Computed values

Q: What does PBEsol give for Ni3Mn4As4 (P-43m, No. 215)?
A: The phonon-limited resistivity at 300 K along the best direction is 37.90 μΩ cm, the mean spin polarisation of a current that phonons alone scatter is 47 %, the size of the mean spin polarisation of a current that phonons alone scatter is 47 % and the largest spin polarisation along any direction of a current that phonons alone scatter is 47 %.

Task: estimate the PBEsol result for Ti2MnNi3Sb3 (Imm2).
Answer: phonon-limited resistivity at 300 K along the best direction 49.74 μΩ cm, mean spin polarisation of a current that phonons alone scatter -58 %, size of the mean spin polarisation of a current that phonons alone scatter 58 % and largest spin polarisation along any direction of a current that phonons alone scatter 68 %

Q: What does r²SCAN give for GaTi2B2 (P-6m2, No. 187) (spin-orbit: if heavy)?
A: The phonon-limited resistivity at 300 K along the best direction is 14.01 μΩ cm, the ratio of the highest to the lowest resistivity by direction is 3.18, the phonon-limited resistivity at 77 K by Ziman's formula in r2SCAN, with any correction for spin-orbit coupling is 1.91 μΩ cm, the rise of the phonon-limited resistivity with temperature at 300 K in r2SCAN, with any correction for spin-orbit coupling is 0.411 % per K, the Drude lifetime of the electrons at 300 K in r2SCAN, with any correction for spin-orbit coupling is 17.5 fs and the plasma energy in r2SCAN, with any correction for spin-orbit coupling is 3.93 eV.

Q: What does PBEsol give for GeAsTe3 (P21/m)?
A: The phonon-limited resistivity at 300 K along the best direction is 55.44 μΩ cm, the ratio of the highest to the lowest resistivity by direction is 3.31, the phonon-limited resistivity at 77 K by Ziman's formula is 19.76 μΩ cm, the rise of the phonon-limited resistivity with temperature at 300 K is 0.342 % per K, the Drude lifetime of the electrons at 300 K is 6.3 fs and the plasma energy in PBEsol is 2.94 eV.

Task: estimate the r²SCAN result for TiGaSi (Cmcm) (spin-orbit: if heavy).
Answer: phonon-limited resistivity at 300 K along the best direction 16.39 μΩ cm, ratio of the highest to the lowest resistivity by direction 1.94, phonon-limited resistivity at 77 K by Ziman's formula in r2SCAN, with any correction for spin-orbit coupling 2.06 μΩ cm, rise of the phonon-limited resistivity with temperature at 300 K in r2SCAN, with any correction for spin-orbit coupling 0.394 % per K, Drude lifetime of the electrons at 300 K in r2SCAN, with any correction for spin-orbit coupling 11.8 fs and plasma energy in r2SCAN, with any correction for spin-orbit coupling 4.55 eV

Task: estimate the r²SCAN result for Ga3Lu (P63/mmc, No. 194).
Answer: phonon-limited resistivity at 300 K along the best direction 11.43 μΩ cm, ratio of the highest to the lowest resistivity by direction 2.35, phonon-limited resistivity at 77 K by Ziman's formula in r2SCAN 3.42 μΩ cm, rise of the phonon-limited resistivity with temperature at 300 K in r2SCAN 0.351 % per K, Drude lifetime of the electrons at 300 K in r2SCAN 10.7 fs and plasma energy in r2SCAN 4.96 eV

Task: estimate the PBEsol result for Be5Ti4Si3 (P2/m, No. 10).
Answer: phonon-limited resistivity at 300 K along the best direction 16.00 μΩ cm, ratio of the highest to the lowest resistivity by direction 1.84, phonon-limited resistivity at 77 K by Ziman's formula 1.04 μΩ cm, rise of the phonon-limited resistivity with temperature at 300 K 0.448 % per K, Drude lifetime of the electrons at 300 K 34.7 fs and plasma energy in PBEsol 2.63 eV

Task: estimate the r²SCAN result for A7 P.
Answer: phonon-limited resistivity at 300 K along the best direction 37.75 μΩ cm